DFT results

With HSE06 hybrid DFT, we obtain for LuCuBi2 (P4/nmm) a lowest optical phonon at the zone centre (negative if imaginary) of 18.21 cm⁻¹. With PET-MAD-S 1.6 (machine-learned potential), we obtain for Al2Ba3Ge2 (Immm) a lowest optical phonon at the zone centre (negative if imaginary) of 53.18 cm⁻¹. Calculations on RbLiHfF6 (P312) with DFT (PBEsol) yield a lowest optical phonon at the zone centre (negative if imaginary) of 62.91 cm⁻¹, a mean electronic relative permittivity of 1.996, a long-wavelength refractive index (mean over directions) of 1.413 and a birefringence (extraordinary less ordinary index) of -0.017. With EAM (force field), we obtain for Co4TaTi3 (R-3m) a lowest optical phonon at the zone centre (negative if imaginary) of 90.92 cm⁻¹. Calculations on Al2SnTe (I-42d) with DFT (PBEsol) yield a lowest optical phonon at the zone centre (negative if imaginary) of 52.88 cm⁻¹. With SevenNet-l3i5 (machine-learned potential), we obtain for F6RhSn (R-3) a lowest optical phonon at the zone centre (negative if imaginary) of 127.9 cm⁻¹. Calculations on Zr5GaGe2 (I4/mcm) with PET-OMat-S (machine-learned potential) yield a lowest optical phonon at the zone centre (negative if imaginary) of 70.99 cm⁻¹. With HSE06 hybrid DFT, we obtain for Al5Ru2Ti (Pmmm) a lowest optical phonon at the zone centre (negative if imaginary) of -90.27 cm⁻¹. Calculations on Li3Te4V (P-43m) with PET-OMAD-S (machine-learned potential) yield a lowest optical phonon at the zone centre (negative if imaginary) of 10.46 cm⁻¹. Calculations on As2CdCuLa (P3m1) with DFT (PBEsol) yield a lowest optical phonon at the zone centre (negative if imaginary) of 55.97 cm⁻¹. Calculations on AlGa4La2Li3 (P-4m2) with PET-OMat-S (machine-learned potential) yield a lowest optical phonon at the zone centre (negative if imaginary) of 44.94 cm⁻¹. With rVV10, we obtain for C18H10Te4 (P-1) (under an applied pressure of 1.5 GPa) a lowest optical phonon at the zone centre (negative if imaginary) of 34.14 cm⁻¹. Calculations on Mo3W4 (I4/mmm) with PET-MAD-S 1.6 (machine-learned potential) yield a lowest optical phonon at the zone centre (negative if imaginary) of 70.60 cm⁻¹. Calculations on NbCu3Al (Cmcm) with DFT (PBEsol) yield a lowest optical phonon at the zone centre (negative if imaginary) of 65.37 cm⁻¹. With r2SCAN meta-GGA, we obtain for KSbTe2 (R3m) a lowest optical phonon at the zone centre (negative if imaginary) of 61.46 cm⁻¹. Calculations on Ag2Au2Sn3 (Amm2) with PET-OMat-S (machine-learned potential) yield a lowest optical phonon at the zone centre (negative if imaginary) of 17.46 cm⁻¹.